DFT results

- SrCa2Te3 in P-3m1, Se substituting for Te (next to 3 Ca and 3 Sr), 1 in 12: r²SCAN lattice constant a 4.564 Å, lattice constant c 11.18 Å, mean distance from the doped site to its 6 nearest neighbours 3.156 Å, change in volume per atom -1.573 %
- Au₅Cu₇ in C2/m, no. 12: r²SCAN lattice constant a 11.57 Å, lattice constant b 3.779 Å, lattice constant c 8.625 Å
- Hf₃Sb in P1, no. 1, arsenic incorporated on the antimony sublattice (AsSb), 1 in 8: r²SCAN lattice constant a 5.625 Å, lattice constant b 8.406 Å, lattice constant c 8.377 Å, mean distance from the doped site to its 9 nearest neighbours 2.845 Å, change in volume per atom -1.246 %
- GaAl₅P₃Sb₃ in Pm, no. 6, cadmium incorporated on the aluminum sublattice (CdAl) (site 4 of 5), 1 in 20: r²SCAN lattice constant a 5.840 Å, lattice constant b 4.091 Å, lattice constant c 12.39 Å, mean distance from the doped site to its 4 nearest neighbours 2.657 Å, change in volume per atom 0.597 %